First-principles data

HSE gives Na2V3O5(PO4)2 (Pccn) a calculated band gap of 2.54 eV.